DFT results

## Cd5 Mg2 Se2 Te5 (space group #160)
r2SCAN results
atomic volume: 32.8 A^3/atom

## Ir1 Ni1 Ta1 (space group #194)
LAK results
atomic volume: 14.4 A^3/atom

## Ga4 Hg1 P4 Se1 (space group #160), (0001) in-plane biaxial strain of +1.5%, no out-of-plane cell relaxation
PET-MAD-S 1.6 (machine-learned potential) results
lowest zone-centre optic mode frequency (negative when imaginary): 26.13 cm⁻¹

## C1 Y3 (space group #167), in the Y₃O lattice
vdW-DF-cx results
theoretical bandgap: 0.00 eV

## Ge2 Pt3 Si1 Ti3 (space group #156)
PET-OMat-S (machine-learned potential) results
lowest zone-centre optic mode frequency (negative when imaginary): 64.34 cm⁻¹
Tr(κ_L)/3 at 300 K: 17.99 W/(m K)
lattice thermal conductivity perpendicular to the c axis at 300 K: 18.48 W/(m K)
lattice thermal conductivity in the c direction at 300 K: 17.01 W/(m K)
Tr(κ_L)/3 at 300 K with zero isotopic mass variance: 18.34 W/(m K)

## Ge1 Sr2 (space group #225)
GLLB-SC results
theoretical bandgap: 1.16 eV

## Co1 N1 Zn3 (space group #123), +1% [001] uniaxial strain
SCAN+rVV10 results
atomic volume: 12.3 A^3/atom

## Pb4 S1 Se2 Te1 (space group #123)
HSE06 results
theoretical lowest direct band-gap energy E_dir: 0.565 eV